crystal	symmetry	system	theory	remark	result
CuZn2GaTe4	I-42m	-1.6% biaxial strain in the (100) plane	optB88-vdW	-	volume per atom 28.4 Å^3/atom
Ga4N3As	P3m1	+3% uniaxial strain along [1-100], other dimensions held	PET-MAD-S 1.6 (machine-learned potential)	without LO-TO splitting	ω_max(Γ) 647 cm⁻¹
Sc3TiZn4	P4/mmm	-	r2SCAN meta-GGA	-	theoretical band gap 0.00 eV
Cu2CaGeS4	I-42m, No. 121	-	PET-OMAD-S (machine-learned potential)	-	G_Hill 19.44 GPa; Young's modulus (Voigt–Reuss–Hill average) 52.93 GPa; stiffness matrix element C11 109.9 GPa; stiffness matrix element C12 70.07 GPa; stiffness matrix element C13 56.91 GPa; stiffness matrix element C33 55.58 GPa